Computed values

Li4Ca3Si2N6 in C2/m, neutral Si_Li, 30-atom supercell, referenced to the pure elements by HSE (remark: doubtful: it includes the strain energy of another functional's geometry) -> formation energy E_f 4.17 eV
BaMg2O3(100) surface in Immm, d_slab = 7.1 Å by r²SCAN -> E_vac − E_CBM 1.46 eV
Ga5Al2Sb7 in P1 by HSE -> calculated widest band gap in the vicinity of the Fermi level 1.248 eV, calculated occupied-unoccupied gap 1.248 eV
Mn3N(11-20) surface in P-6m2, d_slab = 7.7 Å by GGA-PBEsol (remark: doubtful) -> E_surf 3.65 J/m²
Na2TlAs in P2_1/m, neutral H_i, 32-atom supercell by HSE -> calculated widest band gap in the vicinity of the Fermi level 0.581 eV, calculated occupied-unoccupied gap 0.000 eV
SrMg2Ag4, (100) film, about 11 Å thick (on the ordered crystal's own axes) by HSE -> workfunction 3.81 eV
SnBiSbTe4 in P2/m, isolated sheet, layer count 1 by HISS -> me* 0.11 m_e
Ca3Pt4Ga2 in C2/m, (010) surface, 8.5 Å film by HSE -> workfunction 3.69 eV
LiZrPtGa in F-43m, neutral Zr vacancy, 32-atom cell by r²SCAN -> mean radial displacement of the defect's first coordination shell (positive outward) -0.471 Å, maximum host-atom displacement 1.016 Å
BeHgZn2S4 in R3m, (11-20) surface, 7.5 Å film by HSE -> E_surf 0.25 J/m²
Fe2O3 in R-3c by optB86b-vdW+U -> D(E) averaged from about 0.4 eV below to about 0.4 eV above EF 0.018 states/eV per atom, maximum atom-resolved spin moment 4.479 μ_B; vs experiment: Fe2O3 (α, R-3c): ordered moment 4.9 μB (for Fe)
LaYTa2O8 in C2, Nb substituting for Ta (site 1 of 2), 1 in 4 by r²SCAN -> a 7.137 Å, cell parameter along the b axis 11.21 Å, lattice parameter c 5.125 Å, average distance from the dopant site to its 4 nearest neighbors 1.894 Å, relative change in mean atomic volume 0.048 %
Fe2Mo in P63/mmc, (10-10) surface, 4.0 Å film by HSE -> calculated VBM–CBM gap 0.00 eV
ullmannite-type IrSbSe(001) surface, d_slab = 12.4 Å by GGA-PBEsol -> calculated Eg (direct) 0.413 eV
ZrNbCo4 in F-43m, neutral Zr_Co, 24-atom supercell, referenced to the pure elements by GGA-PBEsol -> formation energy E_f 1.40 eV
MnCu3Al4 in P4/mmm, neutral V_Mn, 32-atom supercell by r²SCAN -> D(E) averaged from about 0.4 eV below to about 0.4 eV above EF 0.285 states/eV per atom, spin polarization near the Fermi level -12.99 %, total magnetic moment per cell 8.421 μ_B, maximum atom-resolved spin moment 3.045 μ_B
NbWMoSe6 in Cm by r2SCAN+D3(BJ)-ATM -> volume per atom 21.1 Å3/atom
ZrS2IBr in P-1, isolated sheet, 2-layer stack by TM -> ionization potential 6.07 eV
Rb2SrZn2Se2S2 in Cm by r²SCAN -> mean nearest-neighbour distance of S 2.354 Å, mean nearest-neighbour distance of Se 2.460 Å
SnGeO4 in Pmmm, (001) surface, 9.8 Å film by LDA -> E_vac − E_CBM 6.05 eV
La5PtZn4(110) surface in P4/mmm, d_slab = 10.4 Å by r²SCAN -> calculated VBM–CBM gap 0.00 eV
TiNi2Cu in Pmmn by AM05 (remark: doubtful: it includes the strain energy of another functional's geometry) -> E_f -0.35 eV atom⁻¹
Mg2Pd4Pt2B in I4/mmm by HSE -> calculated VBM–CBM gap 0.00 eV
CuGa3As2Se2 in P-4m2, Co_Cu, 1 out of 4 by GAM -> total magnetic moment per cell 2.073 μ_B, maximum atom-resolved spin moment 1.851 μ_B